Crystal & Symmetry & System & Method & Result \\
\hline
CoV2P4O14 & P-1 & - & r²SCAN & maximum local spin moment 2.740 μB \\
cubic LiCuTi4S8 & F-43m & +1% uniaxial strain along [111] & GFN1-xTB (tight binding) & volume per atom 17.4 Å^3/atom \\
CoBr2 & - & two-dimensional crystal, +0.8% uniaxial strain along a shortest lattice vector & revPBE & E_vac − E_CBM 5.49 eV \\
rhombohedral Mg2SeSO2 & R3m & - & PBEsol & a 3.544 Å; c-axis length 24.77 Å; D_calc 3.542 g/cc; average nearest-neighbor distance 1.938 Å \\